Calculated properties

When a (101) slab of Sc-Ir-Sn compound Sc3Ir2Sn (P4/mmm) (9.0 Å slab) is calculated with HISS+SOC (remark: doubtful: it includes the strain energy of another functional's geometry), the surface formation energy is 1.77 J/m².

When a (0001) slab of Pt-Ag compound Pt8Ag (P-31m) (6.8 Å slab) is calculated with r2SCAN+SOC, the surface formation energy is 1.61 J/m².

When a (001) slab of zirconium niobium nickel silicide (ZrNbNiSi2) (C2/m) (8.2 Å slab) is calculated with r²SCAN, the surface formation energy is 2.06 J/m².

When a (0001) slab of Co-Al compound CoAl3 (P6_3/mmc) (11.2 Å slab) is calculated with BEEF-vdW, the surface formation energy is 1.67 J/m².

When a (100) slab of Y-Pd-Au compound Y2Pd2Au (P4/mbm) (7.4 Å slab) is calculated with LDA (remark: doubtful: it includes the strain energy of another functional's geometry), the surface formation energy is 1.54 J/m².

We ran GGA-PBEsol on a (10-10) slab of Zr-Rh-Au-Al compound Zr3Rh2AuAl3 (P-62m) (12.5 Å slab) and found that its surface formation energy is 2.18 J/m².

We ran CHGNet 0.3.0 (machine-learned potential) on the (10-11) surface of MgFe6Ge6 (P6/mmm) (7.5 Å film) and found that its surface formation energy is 0.69 J/m².

When the Ca3SeC3 (11-20) surface (P-6m2) (8.1 Å slab) is calculated with HSE06, the surface formation energy is 0.75 J/m².

We ran HSE06 on the (100) surface of PtNi8 (I4/mmm) (7.5 Å film) (remark: doubtful: it includes the strain energy of another functional's geometry) and found that its surface formation energy is 1.53 J/m².

When a (110) slab of barium silver antimonide (BaAg3Sb2) (C2/m) (8.8 Å slab) is calculated with r2SCAN+SOC (remark: doubtful: it includes the strain energy of another functional's geometry), the surface formation energy is 0.58 J/m².

We ran HSE12s on a (010) slab of strontium tin sulfide (SrSnS2) (P2_1/m) (8.3 Å slab) (remark: doubtful: it includes the strain energy of another functional's geometry) and found that its surface formation energy is 0.34 J/m².

When a (11-20) slab of Ir-Rh compound Ir2Rh7 (P-31m) (9.3 Å slab) is calculated with r2SCAN-L (remark: doubtful: it includes the strain energy of another functional's geometry), the surface formation energy is 2.40 J/m².

When the La3Sb2S (10-10) surface (P-3m1) (3.8 Å slab) is calculated with PET-OMat-S (machine-learned potential), the surface formation energy is 1.05 J/m².

When the CuPSe (001) surface (Pnma) (8.0 Å slab) is calculated with r2SCAN+SOC (remark: doubtful: it includes the strain energy of another functional's geometry), the surface formation energy is 1.10 J/m².

When a (10-10) slab of Sc-Pd-Ga-Al compound ScPd4Ga2Al (R-3m) (5.1 Å slab) is calculated with GGA-PBEsol, the surface formation energy is 1.38 J/m².

We ran BLYP on the (11-20) surface of InGa4PSb4 (R3m) (6.4 Å film) (remark: doubtful: it includes the strain energy of another functional's geometry) and found that its surface formation energy is 0.27 J/m².

We ran MACE-MPA-0 (machine-learned potential) on a (11-20) slab of indium copper cobalt antimonide (In3Cu2Co2Sb3) (P3m1) (6.2 Å slab) and found that its surface formation energy is 0.60 J/m².

When the (001) surface of Sc3Zn4Al2 (C2/m) (14.5 Å film) is calculated with HSE03 (remark: doubtful: it includes the strain energy of another functional's geometry), the surface formation energy is 1.23 J/m².

We ran GAM on the (11-20) surface of YNi4ZnSn2 (R-3m) (8.4 Å film) (remark: doubtful: it includes the strain energy of another functional's geometry) and found that its surface formation energy is 1.25 J/m².

We ran SevenNet-0 (machine-learned potential) on the (110) surface of MgNbCo2 (Fm-3m) (4.2 Å film) and found that its surface formation energy is 1.49 J/m².

When the Pd6Ge2S (10-10) surface (P-62m) (12.0 Å slab) is calculated with PET-OMat-S (machine-learned potential), the surface formation energy is 1.18 J/m².

We ran SevenNet-l3i5 (machine-learned potential) on a (100) slab of La-Rh-Au compound La2Rh2Au (P4/mbm) (7.4 Å slab) and found that its surface formation energy is 0.80 J/m².

We ran GGA-PBEsol on the (001) surface of NbWMo (C2/m) (9.0 Å film) and found that its surface formation energy is 3.35 J/m².

We ran PET-MAD-S 1.6 (machine-learned potential) on a (11-20) slab of zirconium sulfide (Zr2S) (P-3m1) (3.5 Å slab) and found that its surface formation energy is 1.68 J/m².

When the (110) surface of Hf2AgCu (P4mm) (14.1 Å film) is calculated with r2SCAN+SOC (remark: doubtful: it includes the strain energy of another functional's geometry), the surface formation energy is 1.86 J/m².

When the (10-10) surface of Zr3Pt2PdZn3 (P-62m) (12.4 Å film) is calculated with r2SCAN+SOC (remark: doubtful: it includes the strain energy of another functional's geometry), the surface formation energy is 2.11 J/m².

When the Cd2OS (110) surface (Cmc2_1) (10.5 Å slab) is calculated with HSE06 (remark: doubtful: the cells may differ in a second way, such as a distortion that only some of them made, so their differences needn't come from the stated change), the surface formation energy is 0.52 J/m².

When a (001) slab of Ru-Rh-Co-Al compound Ru3Rh2CoAl6 (Immm) (12.5 Å slab) is calculated with N12 (remark: doubtful: it includes the strain energy of another functional's geometry), the surface formation energy is 2.47 J/m².

We ran PET-OMat-S (machine-learned potential) on the wurtzite-stannite ZnAg2SiS4 (110) surface (10.0 Å slab) and found that its surface formation energy is 0.15 J/m².

We ran PBEsol+D3(BJ) on a (10-11) slab of Ca-Ga-Al compound Ca4Ga2Al (R-3m) (8.7 Å slab) (remark: doubtful: it includes the strain energy of another functional's geometry) and found that its surface formation energy is 1.12 J/m².

We ran MACE-MPA-0 (machine-learned potential) on the monoclinic wolframite-type WCuO4 (001) surface (10.0 Å slab) (remark: not the ground state) and found that its surface formation energy is 0.59 J/m².

When a (110) slab of Ti-Ir-Zn compound TiIrZn2 (F-43m) (12.9 Å slab) is calculated with optPBE-vdW (remark: doubtful: it includes the strain energy of another functional's geometry), the surface formation energy is 1.51 J/m².